Within ωB97X-D3(BJ), the gas-phase addition of N$_{2}$H$_{4}$ to RuO$_{4}$ to form RuO$_{3}$(NH$_{2}$NH)(OH) is found to have a Hirshfeld atomic charge on ruthenium in reactant 1 of 1.07 e, a d(H–N) of the reacting bond in the second reactant of 1.02 Å and a Mayer bond index for the H-N bond that reacts in the second reactant of 0.99.
Within ωB97X-D3(BJ), the gas-phase addition of H$_{2}$ to RuO$_{4}$ to form RuH(O)$_{3}$(OH) is found to have a Hirshfeld atomic charge on ruthenium in reactant 1 of 1.07 e, a length of the reacting H–H bond in the second reactant of 0.76 Å and a H-H Mayer bond order (reacting bond, second reactant) of 1.00.
the vapor-phase conversion of Ru(C$_{6}$H$_{6}$) into Ru(C$_{6}$H$_{6}$)(SiH$_{3}$)$_{2}$ via Si$_{2}$H$_{6}$ oxidative addition was studied in ωB97X-V, where its Hirshfeld atomic charge on ruthenium in reactant 1 equals 0.20 e.
Within ωB97X-D3(BJ), the gas-phase reaction Ru(C2H5)Cp(CO) + Si(OH)(CH3)(OSiH3)2 → RuH(OSi(CH3)(OSiH3)2)(C2H5)Cp(CO) (second reactant: a molecular model of a silanol beside a methyl; surface modeled: a low-k organosilicate) is found to have a Hirshfeld atomic charge on ruthenium in reactant 1 of 0.29 e, a d(H–O) of the reacting bond in the second reactant of 0.96 Å and a Mayer bond index for the H-O bond that reacts in the second reactant of 0.93.
Within ωB97X-D3(BJ), the gas-phase reaction Ru(chd)(CO)2 + SiF(OH)(OSiH3)2 → RuH(OSiF(OSiH3)2)(chd)(CO)2 (second reactant: a molecular model of a silanol beside a fluoride; surface modeled: silica; chd: 1,3-cyclohexadiene) is found to have a Hirshfeld atomic charge on ruthenium in reactant 1 of 0.30 e, a d(H–O) of the reacting bond in the second reactant of 0.96 Å and a Mayer bond index for the H-O bond that reacts in the second reactant of 0.93.
Within ωB97X-D3(BJ), the vapor-phase conversion of Ru(CH$_{2}$CHCHCH$_{2}$)(CO)$_{2}$ into Ru(CH$_{2}$CHCHCH$_{2}$)(SiH$_{2}$Cl)Cl(CO)$_{2}$ via SiH$_{2}$Cl$_{2}$ oxidative addition is found to have a Hirshfeld atomic charge on ruthenium in reactant 1 of 0.31 e, a d(Si–Cl) of the reacting bond in the second reactant of 2.04 Å, a Mayer bond index for the Si-Cl bond that reacts in the second reactant of 1.18 and a Hirshfeld charge on Si in the second reactant of 0.35 e.
Within ωB97X-D3(BJ), the gas-phase oxidative addition Ru(chd)(CO)2 + SiH2Cl2 → Ru(SiH2Cl)(chd)Cl(CO)2 (chd: 1,3-cyclohexadiene) is found to have a Hirshfeld atomic charge on ruthenium in reactant 1 of 0.30 e, a d(Si–Cl) of the reacting bond in the second reactant of 2.04 Å, a Mayer bond index for the Si-Cl bond that reacts in the second reactant of 1.18 and a Hirshfeld charge on Si in the second reactant of 0.35 e.
the gas-phase addition of H$_{2}$O to RuOF$_{4}$ to form Ru(OH)$_{2}$F$_{4}$ was studied in ωB97X-D3(BJ), where its Hirshfeld atomic charge on ruthenium in reactant 1 equals 1.00 e, its d(H–O) of the reacting bond in the second reactant equals 0.96 Å and its Mayer bond index for the H-O bond that reacts in the second reactant equals 1.00.
Within ωB97X-D3(BJ), the gas-phase reaction Ru(chd)(CO)2 + SiH3NHSiH3 → RuH(N(SiH3)2)(chd)(CO)2 (second reactant: a molecular model of an imide bridge; surface modeled: silicon nitride; chd: 1,3-cyclohexadiene) is found to have a Hirshfeld atomic charge on ruthenium in reactant 1 of 0.30 e, a d(H–N) of the reacting bond in the second reactant of 1.01 Å and a Mayer bond index for the H-N bond that reacts in the second reactant of 0.91.
Within ωB97X-V, the vapor-phase conversion of Ru(C$_{6}$H$_{6}$) into Ru(SiH$_{2}$Cl)(C$_{6}$H$_{6}$)Cl via SiH$_{2}$Cl$_{2}$ oxidative addition is found to have a Hirshfeld atomic charge on ruthenium in reactant 1 of 0.20 e.